Computed values

Crystal & Symmetry & Theory & Ideal polarisation reversal field [MV/cm] \\
\hline
tetragonal perovskite PbTiO3 & - & a switching path (energies and Berry phases in r2SCAN) & 4.4 \\
orthorhombic LiInSe2 & Pna2_1 & a switching path (energies and Berry phases in r2SCAN+rVV10) & 100.8 \\